| formula | symmetry | functional | maximum atomic magnetic moment μ_max [μB] | magnetization [T] | energy advantage of parallel spin alignment over the best alternative arrangement [meV per magnetic atom] |
|---|---|---|---|---|---|
| ZnFe2GeN4 | R-3m | r²SCAN | 3.21 | 0.00 | -544 |